According to DFT-PBEsol, CsFeF<sub>6</sub> [R-3m] has a stiffness matrix element C44 of 2.79 GPa, a Hill-averaged Poisson ratio of 0.325, a longitudinal acoustic velocity (polycrystalline average) of 2.360 km/s, a polycrystalline shear wave velocity of 1.203 km/s and a Debye temperature from elastic constants of 155.0 K.

According to DFT-r2SCAN, InGa3N4 [R3m] (+1.5% shear strain between [1-100] and [11-20]) has a lowest zone-centre optic mode frequency (negative when imaginary) of 75.95 cm-1.

According to r2SCAN-L, Nb<sub>4</sub>C<sub>2</sub>SiSn [P-6m2] (remark: doubtful: it includes the strain energy of another functional's geometry) has a formation energy from the elements of -0.52 eV per atom.

At the DFT-PBEsol level, YPd [Cmcm] shows a lowest zone-centre optic mode frequency (negative when imaginary) of 93.87 cm-1.

At the DFT-r2SCAN level, Li2O [Fm-3m] (+4.5% uniaxial strain along [001], other dimensions held) shows an elastic strain energy of 10.59 meV atom⁻¹ and a σ (uniaxial, tension positive) of 9.284 GPa.

At the DFT (LDA) level, CaAg<sub>2</sub>Ge<sub>2</sub> [I4/mmm] (+2% uniaxial strain along [110]) shows a DOS near E<sub>F</sub> (about ±0.2 eV) of 0.298 states/eV per atom.

At the DFT-HSE06 level, AlGa<sub>3</sub>GeSb<sub>2</sub>Te [Cm] shows a theoretical density of 5.048 g/cm³, an average nearest-neighbour interatomic distance of 2.540 angstrom, a unit-cell parameter a of 8.578 angstrom, a cell length b of 8.589 angstrom, a c-axis lattice parameter of 7.421 angstrom and a ∠(a, c) of the conventional cell of 125.1 degrees.

According to DFT-r2SCAN, SbNO [Cc] (+1% biaxial strain in the (001) plane) has an ε<sub>s</sub> of 7.2.